Simulation summary

the gas-phase reaction Mo(OMe)4 → MoH(OMe)3 + HCHO was studied in transition-state theory on ωB97M(2)//PBE0-D3(BJ) (remark: not checked against measurements; the saddle lies below the separated products; a ground state's spin is unsure; the products need a change of spin), where its log10 of the high-pressure-limit unimolecular rate constant k∞ in s⁻¹ at 200 °C equals 2.5.
An ordered monolayer of the thiol C11H25NS (R-SH → RS* + ½ H2, R = 11-aminoundecyl) on pristine (110) facet of W (surface density 3.54 molecules per nm², 1 in each cell) was studied in rev-vdW-DF2 (remark: this kind of calculation missed its lab check; such changes were mostly too negative), where its work function shift relative to the uncoated surface equals -2.53 eV.
An O atom (neighbours Zn at 1.94 Å (which has 4 O), Zn at 1.95 Å (4 O), In at 2.15 Å (4 O), In at 2.46 Å (6 O); 2.62 Å from the defect) at an O vacancy holding one H (charge -1; as H on metal; the missing O was bonded to 1 In, 1 Ga and 1 Zn; nearest metals Zn at 1.9 Å, Ga at 1.9 Å, In at 2.2 Å, Ga at 3.2 Å and In at 3.7 Å) in a-In–Ga–Zn–O with cation ratio In:Ga:Zn = 3:2:1 was studied in HSE06 ΔSCF on r2SCAN geometries (remark: not checked against measurements; a learned potential made the glass; metals trap two of the electrons, and in HSE06 such forms are almost never as stable as charge +1; without the cell's charged background, about 0.2 eV higher per unit of positive charge), where its O 1s core-level binding energy shift relative to the O average in the defect-free film equals -0.89 eV.
Within r2SCAN-D4//ωB97X-D3(BJ), the gas-phase ligand exchange TaH3I2 + BH3 → TaH4I + BH2I (remark: not checked against measurements) is found to have a reaction enthalpy ΔHr (298 K) of 118.5 kJ mol⁻¹.